AlGaBN3 (Cc, monoclinic), neutral Al-on-B antisite defect, 36-atom cell, from the pure elements; r2SCAN meta-GGA; E_f: -0.96 eV
Ag16Ca6N (Im-3m, cubic), neutral Ag vacancy (12-fold site), 46-atom cell, from the pure elements; r2SCAN meta-GGA; E_f: 0.89 eV
Pd9Ni2Te (P4/mmm), neutral Pd-on-Ni antisite, 24-atom cell, from the pure elements; DFT (PBEsol); E_f: -0.23 eV
Pb3SnSe3Te (P4mm), neutral Pb vacancy (site 2 of 3), 32-atom cell, from the pure elements; HSE06 hybrid DFT (remark: doubtful: it includes the strain energy of another functional's geometry); E_f: 1.33 eV
Pt4Zr3Si4 (Immm, orthorhombic), neutral B at an interstitial site, 33-atom cell, from the pure elements; HSE06 hybrid DFT (remark: doubtful: it includes the strain energy of another functional's geometry); E_f: 2.35 eV
HgZn7S6Se2 (P3m1), neutral Zn vacancy (site 6 of 7), 48-atom cell, from the pure elements; mBEEF (remark: doubtful: it includes the strain energy of another functional's geometry); E_f: 3.75 eV
Ag2SnSe3 (Fdd2), neutral Se vacancy (site 1 of 3), 24-atom cell, from the pure elements; PET-OMat-S (machine-learned potential); E_f: 1.32 eV
Ga5PdSc (P4/mmm, tetragonal), neutral Sc-on-Pd antisite defect, 28-atom cell, from the pure elements; OFR2 (remark: doubtful: it includes the strain energy of another functional's geometry); E_f: 1.94 eV
ordered In0.5Ga0.5P0.75As0.25 (R3m, rhombohedral), neutral H at an interstitial site, 48-atom cell, from the pure elements; DFT (PBEsol); E_f: 1.21 eV
MnCsF4 (P4/n, tetragonal), neutral F vacancy (3-fold site), 24-atom cell, from the pure elements; r2SCAN meta-GGA; E_f: 3.66 eV
Mn2CuGe2 (Pmma, orthorhombic), neutral Cu interstitial, 30-atom cell, from the pure elements; DFT (PBEsol); E_f: 0.59 eV
cubic zirconium(IV) nitride, neutral F at an interstitial site, 28-atom cell, Zr-rich; rSCAN (remark: doubtful: it includes the strain energy of another functional's geometry); E_f: 0.87 eV